DFT results

When Ta on Hf's site next to interstitial H in HfO2 [Pca21] (charge -3, spin 1/2, about C1 symmetry, nucleus: Hf with 7 O at 2.06 to 2.19 Å, 3.48 Å from the atom with the most spin) is calculated with PBEsol on HSE06 geometries (remark: hardly checked against measurements for such a metal; the electron may be partly the host's own; the isotropic part lacks core polarization), the A_iso(¹⁷⁷Hf) is 13.9 MHz and the ¹⁷⁷Hf dipolar HFC A_dip (A∥ = A_iso + 2A_dip) is -0.51 MHz.